Computed values

Crystal & Symmetry & Case & Theory & Remark & Result & experiment \\
\hline
At & #64 & freestanding sheet, number of layers: 4 & MGGAC & - & ionization potential 6.07 eV & - \\
Cs$_{3}$Ag$_{3}$P$_{2}$ & #166 & neutral Cs$_{\mathrm{i}}$ defect, supercell size: 32 atoms & DFT (LDA) & - & computed widest gap near the Fermi level 1.360 eV; computed gap between filled and empty levels 0.000 eV & - \\
ordered Si$_{0.5}$Ge$_{0.5}$ & #146 & neutral Ge$_{\mathrm{Si}}$ defect (next to 4 Ge), 32-atom host supercell, Ge-rich regime & GAM & doubtful: it includes the strain energy of another functional's geometry & formation energy 0.59 eV & - \\
Mg4Rh8AlSi3 & Pm-3m & - & PBEsol+DMFT & - & largest lasting moment of a d shell in the paramagnet 0.010 μB; largest instantaneous moment of a d shell 1.085 μB; mass enhancement of the quasiparticles 1.071 & - \\
MgHf$_{2}$Ni$_{2}$ & - & (100)-oriented slab, thickness t ≈ 7 Å (ordered-cell indices), Ti substitution at the outermost Hf sites & DFT-PBEsol & - & density of states within about 0.2 eV of the Fermi level 1.002 states/eV per atom; spin polarisation near the Fermi level 5.84 %; largest spin moment on one atom 0.128 μB & - \\
NaNpCO5 & Pmn21 & neutral O vacancy (site 1 of 4), 32-atom cell, from the pure elements & DFT-PBEsol & - & formation energy 4.40 eV & - \\
NiPdSi & #189 & - & DFT-PBEsol & doubtful & Young's modulus (Hill average) 121.1 GPa & - \\
LaNiSiN & P4/nmm & (100) surface, 7.6 Å film & DFT-HSE06 & - & computed band gap 0.00 eV & - \\
Ba5Nb4O15 & P-3m1 & Cd substituting for Nb (3-fold site), 1 in 4 & DFT-r2SCAN & - & computed widest gap near the Fermi level 1.266 eV; computed gap between filled and empty levels 0.667 eV & undoped Ba5Nb4O15 (P-3m1): band gap 3.8 eV \\
Ga7P4AsSb2 & Cm & - & DFT-r2SCAN & - & lattice constant a 17.43 Å; lattice constant b 4.013 Å; lattice constant c 9.841 Å & - \\
AuInTe$_{2}$ & - & neutral Te$_{\mathrm{In}}$ defect in a sheet, supercell size: 32 atoms & DFT-r2SCAN & - & ionization potential 5.02 eV & - \\
TiMoSi (10-10) surface & #189 & film 5.9 angstroms in thickness & DFT-HSE06 & - & computed band gap 0.00 eV & - \\
AgCoF$_{4}$ & #10 & - & DFT-PBEsol & - & largest spin moment on one atom 2.905 μB & - \\
BaLaNi2As2 & P-3m1 & - & MS1 & doubtful: it includes the strain energy of another functional's geometry & formation energy -0.92 eV per atom & - \\
TiFeSi & #62 & - & DFT-r2SCAN & - & density of states within about 0.4 eV of the Fermi level 0.413 states/eV per atom & - \\
MgPt$_{2}$Ga & #194 & - & DFT-PBEsol & - & computed band gap 0.00 eV & - \\
ordered In$_{0.25}$Ga$_{0.5}$Al$_{0.25}$P & #82 & neutral V$_{\mathrm{Al}}$ defect, 40-atom supercell, referenced to the pure elements & GAM & doubtful: it includes the strain energy of another functional's geometry & formation energy 3.91 eV & - \\
VPd$_{5}$Au$_{2}$ & #139 & - & DFT-HSE06 & doubtful: a missing or small moment may come from starting with too little spin, or none & density of states within about 0.4 eV of the Fermi level 0.450 states/eV per atom & - \\
FeNi$_{9}$Zn$_{2}$ & #123 & neutral V$_{\mathrm{Ni}}$ defect (site 1 of 4), 48-atom supercell, referenced to the pure elements & MACE-MPA-0 (machine-learned potential) & - & formation energy 1.69 eV & - \\
La$_{2}$Pd$_{2}$Te (100) surface & #127 & film 7.8 angstroms in thickness & DFT-PBEsol & - & work function 2.78 eV & - \\
Ti2GaGe3 & - & (010) film, about 11 Å thick (on the ordered crystal's own axes), with Zr for the outermost Ti & DFT-PBEsol & - & density of states within about 0.2 eV of the Fermi level 0.593 states/eV per atom & - \\
BaRh$_{2}$Zn$_{2}$ & #139 & - & PET-OMat-S (machine-learned potential) & doubtful: the cell is unstable against strain in DFT & shear modulus (Hill average) 12.43 GPa; Young's modulus (Hill average) 33.87 GPa; elastic constant C11 93.92 GPa; elastic constant C12 19.55 GPa; elastic constant C13 20.40 GPa; elastic constant C33 65.95 GPa & - \\
Pb4SeTe3 & Pmmm & neutral Pb vacancy (site 1 of 3), 32-atom cell, from the pure elements & vdW-DF2 & doubtful: it includes the strain energy of another functional's geometry & formation energy 1.89 eV & - \\
beta-SnB$_{4}$O$_{7}$ & - & Ga$_{\mathrm{B}}$ defect (site 1 of 2), site fraction 1/16 & DFT-PBEsol & doubtful: the cell isn't fully relaxed & substitution energy 2.70 eV & - \\
Ti$_{6}$Ir$_{7}$Al$_{16}$ & #225 & neutral V$_{\mathrm{Ir}}$ defect (site 2 of 2), supercell size: 29 atoms & DFT-PBEsol & - & density of states within about 0.4 eV of the Fermi level 0.524 states/eV per atom & - \\
CsTlTeSe$_{2}$ & #12 & - & DFT-HSE06 & - & computed band gap 0.00 eV & - \\
Y$_{4}$Ir$_{7}$Ge$_{6}$ & #229 & neutral Ge$_{\mathrm{Ir}}$ defect (4-fold site), 34-atom supercell, referenced to the pure elements & PET-OMat-S (machine-learned potential) & - & formation energy 1.07 eV & - \\
MnPt$_{3}$O$_{8}$ & - & Sb$_{\mathrm{Pt}}$ defect in a sheet, site fraction 1/9 & HISS & doubtful: the cell may not be fully relaxed & ionization potential 7.91 eV & - \\
SnZrBr$_{6}$ & #12 & freestanding sheet, number of layers: 2 & HSE06+D3 & - & computed smallest direct gap 2.687 eV & - \\
Al$_{2}$SiTe (110) surface & #122 & film 18.9 angstroms in thickness & mBEEF & - & electron affinity 4.41 eV & - \\
ScTiP (100) surface & #129 & film 13.0 angstroms in thickness & DFT-r2SCAN & - & mean distance to the nearest neighbour 2.626 Å; distance between the film's outermost nuclei 11.39 Å; shortest distance between two atoms 2.557 Å & - \\
RuPdZnGa & F-43m & (110) surface, 4.2 Å film & DFT-PBEsol & - & surface energy 1.79 J/m² & - \\